Calculated properties

## clean Ru(0001), reaction Hf(OtBu)4 → Hf(OtBu)3* + OtBu* (Hf(OtBu)4 = tetrakis(tert-butoxo)hafnium) at a full inhibitor layer of acetic acid (bound by AcOH → C2H3O2* + ½ H2; 7.6 per nm²), less one molecule per cell,, supercell area 1.57 nm², p_gas = 10 Pa
transition-state theory on r²SCAN+rVV10 results
remark: not checked against measurements; from a constrained structure, not a true saddle; with estimated vibrations
log10 of the prefactor of the reaction from the adsorbed state in s⁻¹ (250 °C): 11.8
log10 of the rate constant of the reaction from the adsorbed state in s⁻¹ (250 °C): -19.4